DFT results

| crystal | symmetry | case | theory | result |
|---|---|---|---|---|
| Ca2AlCrF10 | P-1 | at 6 GPa | HSE | density 3.414 g/cm3; mean nearest-neighbor separation 1.872 Å; minimum first-shell distance around Al 1.737 Å; maximum distance from Al to its first-shell neighbors 1.854 Å; volumetric strain -12.06 % |
| Ge1 Si1 | #8 | - | r²SCAN | density 3.630 g/cm3; mean nearest-neighbor separation 2.377 Å; length of lattice vector a 10.90 Å; length of lattice vector b 3.913 Å; cell parameter along the c axis 12.97 Å; lattice parameter β (conventional cell) 90.27 deg |
| In5P2Sb3 | Imm2 | - | r²SCAN | density 5.350 g/cm3; mean nearest-neighbor separation 2.648 Å; length of lattice vector a 4.445 Å; length of lattice vector b 22.23 Å; cell parameter along the c axis 6.290 Å; mean P-site bond distance (CN = 4) 2.597 Å |
| Pd2PtFe5 | Cmmm | - | r²SCAN | density 10.60 g/cm3; mean nearest-neighbor separation 2.622 Å; length of lattice vector a 7.372 Å; length of lattice vector b 7.610 Å; cell parameter along the c axis 3.837 Å; mean Fe-site bond distance (CN = 12) 2.670 Å |
| Ge1 Ni1 O1 S1 | #129 | - | r2SCAN+rVV10 | density 4.353 g/cm3; mean nearest-neighbor separation 2.097 Å; length of lattice vector a 3.342 Å; cell parameter along the c axis 12.25 Å; mean first-shell distance at the Ni site 2.191 Å |
| Ge1 Li2 Pb1 S3 Se1 | #8 | - | HSE | density 4.486 g/cm3; mean nearest-neighbor separation 2.370 Å; length of lattice vector a 8.017 Å; length of lattice vector b 9.228 Å; cell parameter along the c axis 6.128 Å; lattice parameter β (conventional cell) 130.0 deg |
| Ba2PdHg3Ga4 | P-4m2 | - | r²SCAN | density 8.630 g/cm3; mean nearest-neighbor separation 2.879 Å; length of lattice vector a 4.737 Å; cell parameter along the c axis 10.82 Å; mean first-shell distance at the Hg site 2.744 Å |
| Cr3 Fe1 Mo2 | #166 | - | GGA-PBEsol | density 9.014 g/cm3; mean nearest-neighbor separation 2.479 Å; length of lattice vector a 4.668 Å; cell parameter along the c axis 11.82 Å; mean Mo-site bond distance (CN = 16) 2.799 Å |